Simulation summary

| Formula | System | Theory | Result |
|---|---|---|---|
| exit-channel complex of the gas-phase RuCl2(CO)3 + Al(CH3)3 → Ru(CH3)Cl(CO)3 + Al(CH3)2Cl ligand exchange | singlet | ωB97X-D3(BJ) | Ru-Cl distance (bond that the reaction breaks) 2.47 Å; Ru-Cl Mayer bond order (bond that the reaction breaks) 0.53; Al-C distance (bond that the reaction breaks) 3.77 Å; Al-C Mayer bond order (bond that the reaction breaks) 0.00; Ru-C distance (bond that the reaction forms) 2.12 Å; Ru-C Mayer bond order (bond that the reaction forms) 0.94 |
| RuCl4·(CH3)2NNH2 adduct preceding gas-phase protolysis to Ru(CH3N(CH3)NH)Cl3 and HCl | singlet | ωB97X-D3(BJ) | Ru-Cl distance (bond that the reaction breaks) 2.19 Å; Ru-Cl Mayer bond order (bond that the reaction breaks) 1.03; H-N distance (bond that the reaction breaks) 1.02 Å; H-N Mayer bond order (bond that the reaction breaks) 0.98; Ru-N distance (bond that the reaction forms) 2.23 Å; Ru-N Mayer bond order (bond that the reaction forms) 0.46 |
| the transition state of the gas-phase protolysis RuCl2(CO)3 + N2H4 → Ru(NH2NH)Cl(CO)3 + HCl | singlet path, step 2 of 2 | ωB97X-D3(BJ) | Ru-Cl distance (bond that the reaction breaks) 4.24 Å; Ru-Cl Mayer bond order (bond that the reaction breaks) 0.00; H-N distance (bond that the reaction breaks) 2.43 Å; H-N Mayer bond order (bond that the reaction breaks) 0.00; Ru-N distance (bond that the reaction forms) 2.06 Å; Ru-N Mayer bond order (bond that the reaction forms) 1.28 |